Simulation summary

tetragonal RhCrTa2 (P4/mmm) was studied in r2SCAN, where its magnitude of the Cr quadrupole coupling constant equals 9.19 MHz, its highest Cr NQR frequency equals 4.60 MHz, its V_zz(Rh) equals -7.48 ×10²¹ V/m² and its asymmetry parameter η of the Rh EFG tensor equals 0.00. monoclinic Sn4Ag2Y3 (C2/m) was studied in r2SCAN, where its shear elastic modulus equals 32.4 GPa, its E equals 84.6 GPa, its Poisson coefficient equals 0.30, its density equals 7.10 g/cc, its inverse volume compressibility equals 70.4 GPa and its Ranganathan–Ostoja-Starzewski anisotropy index equals 1.7. tetragonal SnInRh2 (P4/mmm) was studied in r2SCAN, where its Bader partial charge averaged over Rh sites equals -0.67 e, its Bader partial charge averaged over In sites equals 0.72 e and its Bader partial charge averaged over Sn sites equals 0.62 e. Within r2SCAN+U+rVV10, Sr2VCl6 (P21/c) is found to have an electron effective mass m_e* along the b direction of 4.7 m₀, an effective mass of electrons at an angle of 13° to [10−1] of 25 m₀ and an effective mass of electrons at an angle of 22° to [101] of 49 m₀. C16H18O2 (Fdd2) was studied in r2SCAN+rVV10, where its formation energy per atom equals -0.14 eV per atom. Within r2SCAN, Ti4RhAu (P4/mmm) is found to have a shear elastic modulus of 69.2 GPa, an E of 181 GPa, a Poisson coefficient of 0.31, a density of 8.43 g/cc, an inverse volume compressibility of 156 GPa and a Ranganathan–Ostoja-Starzewski anisotropy index of 0.80. Within r2SCAN+U, monoclinic MoPb2NaF8 (P2/m) is found to have an absolute local spin moment on Mo including SOC of 1.75 μB. monoclinic Cu4Gd4Rb2S9 (C2/m) was studied in r2SCAN, where its energy separation to the next valence band of the same spin equals 0.00 eV. tetragonal InSr4O5 (I4) was studied in r2SCAN, where its imaginary part of the dielectric constant due to interband transitions at 0.5 eV equals 0.00, its imaginary part of the dielectric constant due to interband transitions at 0.75 eV equals 0.00, its imaginary part of the dielectric constant due to interband transitions at 1 eV equals 0.00, its imaginary part of the dielectric constant due to interband transitions at 1.25 eV equals 0.00, its imaginary part of the dielectric constant due to interband transitions at 1.5 eV equals 0.00 and its imaginary part of the dielectric constant due to interband transitions at 2 eV equals 0.00. trigonal VBaKF6 (P3m1) was studied in r2SCAN+U, where its V_zz(K) equals -0.57 ×10²¹ V/m², its asymmetry parameter η of the K EFG tensor equals 0.00, its magnitude of the K quadrupole coupling constant equals 0.830 MHz, its highest K NQR frequency equals 0.415 MHz, its V_zz(Ba) equals -3.58 ×10²¹ V/m² and its asymmetry parameter η of the Ba EFG tensor equals 0.00. Within r2SCAN+rVV10, rhombohedral Ba8NSe3S3 (R-3m) is found to have a V_zz(N) of -0.06 ×10²¹ V/m², an asymmetry parameter η of the N EFG tensor of 0.00, a magnitude of the N quadrupole coupling constant of 0.032 MHz, a highest N NQR frequency of 0.024 MHz, a V_zz(Se) of -0.94 ×10²¹ V/m² and an asymmetry parameter η of the Se EFG tensor of 0.57. rhombohedral CuV3P6O24 (R3) was studied in r2SCAN, where its Bader partial charge averaged over Cu sites equals 1.67 e, its Bader partial charge averaged over V sites equals 2.49 e, its Bader partial charge averaged over P sites equals 3.90 e and its Bader partial charge averaged over O sites equals -1.36 e. trigonal AlScCu2O4 (P-3m1) was studied in r2SCAN, where its per-atom electron population of the occupied Cu(3d) states equals 9.6, its Cu 3d-band center vs. VBM (occupied states) equals -1.45 eV, its per-atom electron population of the occupied Sc(3d) states equals 1.3, its Sc 3d-band center vs. VBM (occupied states) equals -4.66 eV, its per-atom electron population of the occupied Al(3p) states equals 0.7 and its Al 3p-band center vs. VBM (occupied states) equals -5.58 eV. Within r2SCAN+rVV10, orthorhombic TmTe3 (thulium tritelluride) (Cmcm) (remark: metallic, and in good metals electrons carry most of the heat) is found to have a K/μ of 1.92, a speed of longitudinal sound waves of 3.20 km s⁻¹, a speed of sound (transverse waves) of 1.78 km s⁻¹, an average elastic wave velocity v_m of 1.98 km s⁻¹, a Debye temp. of 191 K and a κ_min of 0.40 W/m·K. Within r2SCAN, tetragonal RhNi3Y2Si4 (P-4m2) is found to have a small-sphere absorption in water over the 400–700 nm range of 18 μm²/μm³ and a small-sphere absorption in water over the 700–1350 nm range of 6.9 μm²/μm³. monoclinic NiZnLa2O6 (C2/m) was studied in r2SCAN+U, where its Bader partial charge averaged over La sites equals 2.16 e, its Bader partial charge averaged over Zn sites equals 1.42 e, its Bader partial charge averaged over Ni sites equals 1.52 e and its Bader partial charge averaged over O sites equals -1.21 e.